Computed values

compound & symmetry & theory & result \\
\hline
La2AuNi2 & Immm & PET-OMat-S (machine-learned potential) & arithmetic mean of the Voigt and Reuss shear moduli 14.47 GPa; VRH-averaged elastic modulus E 40.63 GPa; VRH Poisson's ratio 0.404; polycrystalline longitudinal elastic wave velocity vl 3.115 km s⁻¹; transverse sound velocity vt of the polycrystalline aggregate 1.252 km s⁻¹; θD from elastic constants 152.3 K \\
cubic RhPdZnGa & F-43m & MACE-MPA-0 (machine-learned potential) & arithmetic mean of the Voigt and Reuss shear moduli 41.45 GPa; VRH-averaged elastic modulus E 114.5 GPa; C11 183.0 GPa; C12 148.0 GPa; C44 72.81 GPa; VRH Poisson's ratio 0.381 \\